r2SCAN meta-GGA run on cubic MnIr2Zn [Fm-3m] finished: average energy of a set of vacancies = 1.47 eV